compound & symmetry & system & functional & remark & result \\
\hline
tetragonal Cu$_{2}$BeSnTe$_{4}$(001) & I$\bar{4}$2m & slab: large & the study of adsorption in HSE06 (starting from r2SCAN+rVV10's structures) & at this coverage & adsorption energy E$_{ads}$ of H at the HSE06 level 1.12 eV \\
monoclinic Ti$_{3}$Nb$_{2}$C$_{4}$(31$\bar{2}$) & C2/m & - & the study of adsorption in HSE06 (starting from r2SCAN's structures) & - & adsorption energy E$_{ads}$ of H at the HSE06 level -1.00 eV; adsorption energy E$_{ads}$ of Cl at the HSE06 level -2.27 eV; ΔΔE_ads(H − Cl) from HSE06 hybrid DFT 1.27 eV \\